Computed values

Crystal, System, Functional, Remark, "Free-surface segregation energy (interstitial, bulk NiSi₂ reference, solute on the TaN fracture face, negative = binding) [eV]"
F interstitial at the coincidence-site interface between Si-terminated NiSi₂(111) and Ta-terminated WC-type TaN(0001), "areal solute density 1/0.88 nm⁻², commensurate 7:12 surface cells, θ = 10.9°, ε(TaN) = -1%, -1%", r2SCAN, "not checked against measurements; an idealized interface, with no sites tried inside the TaN; the host has moments that may be an artifact; the conductor would break within itself first", -4.82